crystal  symmetry  system  expt.  functional  result
IrSbSe  Pca21  on the lattice of IrSbS  -  PBE  calculated smallest valence-to-conduction band gap at the same k-point 1.226 eV
ReZnS4  P2/m  pressurized to 9 GPa  -  PBE  D(E) averaged from about 0.2 eV below to about 0.2 eV above EF 0.450 states/eV per atom
Pb2ScSbO6  Imm2  -2.4% (100) biaxial strain  -  PBE  longest Sb–neighbour distance in the first coordination sphere 2.024 Å; strain component in the direction normal to (100) 1.563 %
Ti2SrPbO6  Fm-3m  -  Pb0.5Sr0.5TiO3 (alloy): optical gap 3.55 eV (film)  mBJ  calculated bandgap 2.65 eV